Simulation summary

When MgGa2TeSe3 in P1 is calculated with rev-vdW-DF2 (remark: doubtful: it includes the strain energy of another functional's geometry), the mixing energy relative to MgGa₂Te₄ and MgGa₂Se₄ in the I4̄ structure is 8.634 meV per atom.